{"compound": "elementary step CH3O* → CH3* + O* on Si-terminated MoSi2(10-11) (hexagonal phase)", "method": "harmonic transition-state theory on optB88-vdW//rev-vdW-DF2", "remark": "the same calculation in rev-vdW-DF2 missed its lab check on barriers", "log10 of the forward rate constant in s⁻¹ at 200 °C": -3.5, "log10 of the forward rate constant in s⁻¹ at 300 °C": -0.5, "log10 of the forward rate constant in s⁻¹ at 400 °C": 1.6, "log10 of the reverse reaction rate per site in s⁻¹ at unit coverages and 300 °C": -8.3}